Computed values

When a shorted capacitor of wurtzite Al0.67Sc0.33N (0001) between Ti-ended TiN(111) electrodes (8 cation planes thick, ordered alloy with zigzag chains of the rarer cation, rock-salt TiN strained to fit the film, abrupt single-domain model, with Al in place of all the outermost cations at its top interface, polarized toward the top interface) is calculated with r2SCAN+rVV10 (remark: the same calculation in HSE06 missed its lab check; the electrode is strained by up to 5.6%), the n-type SBH (polarization away from the interface) is 0.60 eV, the electron Schottky barrier height with polarization pointing toward the interface is 1.71 eV, the hole Schottky barrier height with polarization pointing away from the interface is 2.73 eV and the p-type SBH (polarization into the interface) is 1.62 eV.
When a shorted capacitor of tetragonal (P4mm) PbZr0.5Ti0.5O3 (001) between Co-ended CoAl(001) electrodes (16 cation planes thick, ending in (Zr,Ti)O2 below and PbO above, ordered alloy, CsCl-type CoAl strained to fit the film, abrupt single-domain model, polarized toward the top interface) is calculated with HSE06 band edges on the r2SCAN+rVV10 line-up (remark: this method missed its lab check; sensitive to spin), the n-type SBH (polarization away from the interface) is 1.69 eV, the electron Schottky barrier height with polarization pointing toward the interface is 0.66 eV, the hole Schottky barrier height with polarization pointing away from the interface is 1.85 eV and the p-type SBH (polarization into the interface) is 2.88 eV.
We ran LDA on r2SCAN+rVV10 geometries on a short-circuited Ru(0001)/HfO2(111)/Ru(0001) capacitor with a polar Pca2_1 film (6 cation planes thick, hcp Ru strained to fit the film, abrupt single-domain model, polarization counted from cubic fluorite, with 1/2 O added and 1/2 H added for each outermost cation at its top interface, polarized toward the top interface) (remark: the same calculation in HSE06 missed its lab check) and found that its n-type SBH (polarization away from the interface) is 1.79 eV, its electron Schottky barrier height with polarization pointing toward the interface is 1.96 eV, its hole Schottky barrier height with polarization pointing away from the interface is 2.52 eV and its p-type SBH (polarization into the interface) is 2.34 eV.
When a ferroelectric Pca2_1 Hf0.5Zr0.5O2(001) film sandwiched between C-terminated TaC(111) electrodes under short-circuit conditions (8 cation planes thick, ordered alloy, rock-salt TaC strained to fit the film, single domain, polarization counted from cubic fluorite) is calculated with LDA on r2SCAN+rVV10 geometries (remark: the same calculation in HSE06 missed its lab check; an electrode reconstructed; an interface reacted), the electron Schottky barrier height with polarization pointing toward the interface is 2.30 eV and the p-type SBH (polarization into the interface) is 1.75 eV.